| formula | symmetry | case | functional | result |
|---|---|---|---|---|
| Co5CuAl4 | P4/mmm | external pressure of 10 GPa | CHGNet 0.3.0 (machine-learned potential) | V/N 11.0 Å³/atom |
| post-aragonite calcium carbonate | - | external pressure of 6 GPa | HSE06 | calculated smallest direct gap 6.451 eV |